- decomposition of *CCC to *C2 and *C on O-modified Ru(101̄5) (O adatom coverage 14.8 nm⁻²), supercell area of 1.35 nm²: optB88-vdW//rev-vdW-DF2 (remark: the same calculation in rev-vdW-DF2 missed its lab check on clean surfaces' barriers; the surface itself rearranges; the layer rearranges into a higher form than its reference, and a lower one may exist; the search may have missed a lower arrangement of the layer; only an estimate, as no saddle converged) intrinsic activation energy of the surface step, from the adsorbed reactant 0.70 eV, reverse barrier height, Eb,rev, from products at infinite separation on the surface 1.03 eV, transition-state energy relative to that on the clean surface, both referenced to the gas phase 2.91 eV